Compound & Symmetry & System & Method & Remark & Result \\
\hline
wurtzite aluminium nitride & No. 186 & B on the Al site paired with Ge on the Al site, charge 0, spin 1/2, about C1 symmetry, nucleus: Al with 4 N at 1.85 to 1.90 Å, 3.24 Å from the atom with the most spin & HSE06 & this charge is never the stable one & quadrupole coupling constant CQ(²⁷Al) 2.10 MHz; quadrupolar asymmetry parameter ηQ 0.55; local spin population from Voronoi analysis 0.020 electrons; PAW-sphere s spin population of the atom 0.004 electrons; spin-up minus spin-down p occupation in the atom's PAW sphere 0.005 electrons; d-orbital spin population in the atom's PAW sphere 0.003 electrons \\
alpha-aluminium oxide & No. 167 & Mg on the Al site paired with Zn on the Al site, charge -1, spin 1/2, about C1 symmetry, nucleus: Al with 6 O at 1.86 to 1.97 Å, 1.86 Å from the atom with the most spin & HSE06 & HSE06, which gave the structure, may spread the hole too far & quadrupole coupling constant CQ(²⁷Al) -1.68 MHz; quadrupolar asymmetry parameter ηQ 0.46; local spin population from Voronoi analysis -0.004 electrons; PAW-sphere s spin population of the atom -0.002 electrons; spin-up minus spin-down p occupation in the atom's PAW sphere -0.003 electrons; d-orbital spin population in the atom's PAW sphere -0.001 electrons \\
wurtzite ZnO & P63mc & Ag on Zn's site next to Al on Zn's site, charge +1, spin 1/2, about C1 symmetry, nucleus: Al with 4 O at 1.75 to 1.79 Å, part of the defect, 3.46 Å from the atom with the most spin & r²SCAN on HSE06 geometries & - & quadrupole coupling constant CQ(²⁷Al) -3.10 MHz; local spin population from Voronoi analysis 0.000 electrons \\